Task: estimate the PBE+D3(BJ) result for a sheet of Ga2TeSe (two layers, turned 180°, Se over Ga).
Answer: lattice constant a 3.933 Å, mean distance to the nearest neighbour 2.518 Å, height between the outermost atoms 13.08 Å and spacing of the two layers' centres 8.160 Å

Q: What does revPBE+D3(BJ)+SOC give for a sheet of CdI2 (two layers, turned 180°, I over a deeper I)?
A: The ionization energy is 5.79 eV.

Task: estimate the HSE06@PBE result for a sheet of WSSe (two monolayers in the same orientation, selenium above sulfur) (remark: doubtful).
Answer: ionization energy 6.01 eV

Q: What does HSE06@PBE give for a sheet of ordered In0.5Ga0.5Se0.5Te0.5?
A: The calculated band gap is 1.03 eV.

Task: estimate the DFT-LDA result for AuNiPdSn (P3m1) (remark: doubtful: it includes the strain energy of another functional's geometry).
Answer: formation energy -0.07 eV per atom

Q: What does rev-vdW-DF2 give for a sheet of WSe2?
A: The calculated band gap is 1.62 eV.

Task: estimate the DFT (PBEsol) result for orthorhombic TiVGe2Si2 (F222) (1/1 superlattice).
Answer: density of states within about 0.4 eV of the Fermi level 0.407 states/eV per atom

Task: estimate the DFT-LDA result for tetragonal NaLiTe (P4/nmm) (remark: doubtful).
Answer: electron effective mass 0.20 electron masses

Q: What does DFT (PBE) give for LaLuTa2O8 (C2) (1 + 1 superlattice)?
A: The mean distance from Lu to its 8 nearest neighbours is 2.367 Å and the mean distance from La to its 8 nearest neighbours is 2.480 Å.

Q: What does PET-OMat-S (machine-learned potential) give for Pb2Sn2TeSSe2 (P4/mmm) (1 + 1 superlattice)?
A: The bulk modulus is 46 GPa.

Task: estimate the DFT-LDA result for a sheet of MoSeTe (two monolayers in the same orientation, tellurium above molybdenum) (remark: doubtful).
Answer: electron affinity 5.01 eV

Q: What does PET-OMAD-S (machine-learned potential) give for tetragonal CuGaSeS (P-4) (2/2 superlattice)?
A: The shear modulus (Hill average) is 31.20 GPa, the Young's modulus (Hill average) is 82.13 GPa, the Poisson's ratio (Hill average) is 0.316, the longitudinal speed of sound in a polycrystal is 4.761 km/s, the transverse speed of sound in a polycrystal is 2.468 km/s and the elastic Debye temperature is 304.0 K.